Simulation summary

* ReNi$_{5}$ (Cmmm, #65): MACE-MPA-0 (machine-learned potential) bulk modulus 231 GPa
* Ag$_{3}$In$_{2}$GaS$_{6}$ (C2/m, #12): r2SCAN electron effective mass m* 0.19 m₀
* CsKScInCl$_{6}$ (R3, #146): HSE06 calculated energy band gap 3.85 eV
* Pt3Cd (Pm-3m): HSE06 (remark: without LO-TO splitting) highest-frequency Γ mode without LO–TO splitting 191 cm⁻¹